DFT results

rhombohedral Sc₂Se₃ (scandium sesquiselenide) (R3̄) was studied in DFT-r2SCAN, where its static permittivity equals 21.7. Within r2SCAN, from the optical spectrum, cubic AuInLiMg (F4̄3m) is found to have a plasma energy of the free electrons of 7.23 eV. orthorhombic CaI₂ (calcium diiodide) (Pbca) was studied in DFT-r2SCAN, where its calculated least direct gap equals 4.19 eV. Mg3Ga (P63/mmc) was studied in DFT-r2SCAN, where its volume equals 20.0 Å³/atom. YCoC2 (Amm2) was studied in DFT-r2SCAN, where its density equals 5.98 g/cm³, its energy above competing phases equals 5 meV/atom, its cohesive energy equals 6.40 eV/atom and its states at Fermi level equals 0.35 per eV per atom. Within DFT-r2SCAN, hexagonal BeSiTi (P6₃/mmc) is found to have a density of 3.74 g/cm³, an energy above competing phases of 36 meV/atom, a cohesive energy of 4.94 eV/atom and a states at Fermi level of 0.24 per eV per atom. trigonal Hf₄NZr₄ (P3̄m1) was studied in PBEsol, at 300 K with vibrations, where its volume at 300 K with vibrations by PBEsol equals 19.97 Å³ per atom. Within DD-r2SCANH with spin-orbit coupling, CaSnO3 (Cmcm) is found to have an excess of the least direct gap over the band gap by DD-r2SCANH of 0.00 eV.